At the BEEF-vdW level, monoclinic Mg4W3TeO16 (No. 5) (remark: doubtful: it includes the strain energy of another functional's geometry) shows a ΔE_mix vs. P2/c MgWO4 and P2/c MgTeO4 of -5.857 meV atom⁻¹. At the HSE06 level, monoclinic Mg4WTe3O16 (No. 5) shows a ΔE_mix vs. P2/c MgWO4 and P2/c MgTeO4 of -2.956 meV atom⁻¹.